Simulation summary

With r2SCAN+rVV10, we obtain for Hf(OEt)4 adsorbed on bare Mo(110) (coverage 0.65 per nm², intact) (remark: this method missed its lab check; counts from the monomer, though the vapour can be largely dimers) an adsorption energy E_ads (negative = exothermic) of -3.67 eV.
Calculations on Hf(OMe)4 adsorbed on Si(100)-(2×1), with one Cl on each dimer atom (coverage 0.85 per nm², intact) with r2SCAN+rVV10 (remark: not checked against measurements; counts from the monomer, though the vapour can be largely dimers; at best metastable, as a reacted form is lower in r2SCAN+rVV10) yield an adsorption energy E_ads (negative = exothermic) of -0.48 eV.
With RPBE//rev-vdW-DF2, we obtain for HCHO(ads) on Ir(111) (1.9 CH3C5H4/nm² preadsorbed) (1.61 nm² cell) (remark: the same calculation in rev-vdW-DF2 missed its lab check on clean surfaces) an E_ads (negative if bound) of -0.12 eV.
With r2SCAN+rVV10, we obtain for O adatom on clean α-Al2O3(1-102) (coverage 0.82 per nm²) (remark: not checked against measurements) an adsorption energy E_ads (negative = exothermic) of -1.79 eV and a binding energy relative to ½ O2 (negative = more stable than ½ O2) of 1.05 eV.